* C4 Mn5 V7 (P4/mmm, no. 123): GGA-PBEsol theoretical density 6.92 g/cm3, ΔE vs. competing phases 58 meV atom⁻¹, DOS at the Fermi level 0.56 per eV per atom
* Co5Ni2In11 (F222): r²SCAN theoretical density 8.56 g/cm3, ΔE vs. competing phases 59 meV atom⁻¹, atomization energy per atom 3.31 eV atom⁻¹, DOS at the Fermi level 0.40 per eV per atom
* Ta2Ir5Si (P-4m2): r²SCAN theoretical density 18.22 g/cm3, ΔE vs. competing phases 90 meV atom⁻¹, atomization energy per atom 7.72 eV atom⁻¹, DOS at the Fermi level 0.29 per eV per atom
* Mn3Zn2Ge5 (Cmcm): r²SCAN theoretical density 6.10 g/cm3, ΔE vs. competing phases 107 meV atom⁻¹, atomization energy per atom 3.19 eV atom⁻¹, DOS at the Fermi level 0.32 per eV per atom
* Mn2 Ni1 O4 (P4_122, no. 91): r2SCAN+U theoretical density 5.21 g/cm3, ΔE vs. competing phases -10 meV atom⁻¹
* Y2Ge (P-62m): r²SCAN theoretical density 5.36 g/cm3, ΔE vs. competing phases 38 meV atom⁻¹, atomization energy per atom 4.83 eV atom⁻¹, DOS at the Fermi level 0.32 per eV per atom
* monoclinic InVO4 (C2/m): r²SCAN theoretical density 4.60 g/cm3, ΔE vs. competing phases 24 meV atom⁻¹, atomization energy per atom 5.31 eV atom⁻¹ [experiment: InVO4 (phase not stated): density = 4.61 g/cm³ (crystalline phase)]
* Li4 Nb1 O5 (P1, no. 1): r²SCAN theoretical density 3.48 g/cm3, ΔE vs. competing phases 65 meV atom⁻¹, atomization energy per atom 5.04 eV atom⁻¹
* LaNiSb (F-43m): r²SCAN theoretical density 7.37 g/cm3, ΔE vs. competing phases 88 meV atom⁻¹, atomization energy per atom 4.64 eV atom⁻¹
* Mo1 N4 Ti2 (P6_3/m, no. 176): r²SCAN theoretical density 5.65 g/cm3, atomization energy per atom 6.16 eV atom⁻¹
* Ag2 As2 Cs2 Hg1 (C2/m, no. 12): r²SCAN theoretical density 4.91 g/cm3, ΔE vs. competing phases 5 meV atom⁻¹, atomization energy per atom 2.28 eV atom⁻¹
* C14 HfFe2 (P63/mmc): r²SCAN theoretical density 11.06 g/cm3, ΔE vs. competing phases 12 meV atom⁻¹, atomization energy per atom 5.47 eV atom⁻¹, DOS at the Fermi level 0.52 per eV per atom
* MnCoRhSi (F-43m): r²SCAN theoretical density 8.35 g/cm3, ΔE vs. competing phases 21 meV atom⁻¹, atomization energy per atom 5.11 eV atom⁻¹, DOS at the Fermi level 0.23 per eV per atom
* N5 Nb2 Sc1 Zn1 (P3m1, no. 156), spin-restricted: r²SCAN theoretical density 5.65 g/cm3, atomization energy per atom 5.73 eV atom⁻¹, DOS at the Fermi level 0.308 per eV per atom
* Mn4 Ni1 Si5 (P2_12_12_1, no. 19): r²SCAN theoretical density 5.99 g/cm3, ΔE vs. competing phases 20 meV atom⁻¹, atomization energy per atom 4.44 eV atom⁻¹, DOS at the Fermi level 0.33 per eV per atom
* Al9 Fe2 (P2_1/c, no. 14): r²SCAN theoretical density 3.57 g/cm3, ΔE vs. competing phases 35 meV atom⁻¹, atomization energy per atom 3.92 eV atom⁻¹, DOS at the Fermi level 0.31 per eV per atom